SiH₂Cl₂* → SiHCl₂* + H* on Cl-precovered Co/Si-terminated CoSi(100) (8.5 Cl/nm²), 1.17 nm² cell / harmonic transition-state theory on r2SCAN+rVV10//rev-vdW-DF2 (remark: the same calculation in rev-vdW-DF2 missed its lab check on clean surfaces' barriers; the surface itself rearranges; the energy of spin polarization is rev-vdW-DF2's; getting through the layer probably has a higher barrier; the slab's lower magnetic state isn't used) / log10 of the unblocked reaction probability per gas-surface encounter at 300 °C (no blocking by the layer) -8.6